DFT results

Al₂As₃In [Pmn2₁], (100) face, 8.2 Å thin film / MS0 / CBM depth below vacuum: 3.93 eV
BaCuO₇P₂ [P-1], substitutional potassium impurity at the barium site, site fraction 1/4 / HSE06 hybrid DFT (remark: doubtful) / computed largest spacing between adjacent energy levels near the Fermi level: 2.608 eV
MoPtSe₆V [Cm], nanosheet, 2 layers thick / rVV10 / electron work function: 5.55 eV
BaCo₄P₄Y [P4/mmm], (101) face, 14.1 Å thin film / HISS / electron work function: 4.64 eV
FeH₂O₅P [C2/c] / HSE06 hybrid DFT (remark: not the ground state) / computed largest spacing between adjacent energy levels near the Fermi level: 3.137 eV / computed HOMO-LUMO gap: 3.137 eV / largest local magnetic moment (spin contribution): 4.176 Bohr magnetons
AlCdInSe₄ [I-4], substitutional chlorine impurity at the selenium site, site fraction 1/20 / PET-OMat-S (machine-learned potential) / substitutional energy: -0.40 eV
AlCuLaSi₂ [I-4m2], (100) face, 8.1 Å thin film / r2SCAN meta-GGA (remark: doubtful) / density of states within about 0.2 eV of the Fermi energy: 0.306 states/eV per atom
GeLaRh [P6₃/mmc], (11-20) face, 6.4 Å thin film / r²SCAN+SOC (remark: doubtful: it includes the strain energy of another functional's geometry) / E_surf: 1.34 J m-2
BIn₂P₃ [I-4m2], (100) face, 7.5 Å thin film / r²SCAN+D3(BJ) / VBM depth below vacuum: 4.67 eV
SrAgZn2In [C2], Au substituting for Ag, 1 in 5 / r2SCAN meta-GGA / cell length a: 6.225 Å / lattice parameter b: 11.67 Å / unit cell dimension c: 4.392 Å / average bond length at the dopant site (5 nearest neighbors): 2.733 Å / relative change in volume per atom: -0.239 %
Al₃FeZr₂ [R-3m], neutral antisite zirconium on the iron sublattice, supercell size: 24 atoms / r2SCAN meta-GGA (remark: doubtful: the result may have an error that comes from the set-up or the analysis) / mean outward relaxation of the nearest neighbours around the defect: 0.130 Å
F₆InTiTl [Cm], (010) face, 9.1 Å thin film / HSE06 hybrid DFT / computed lowest direct bandgap: 4.146 eV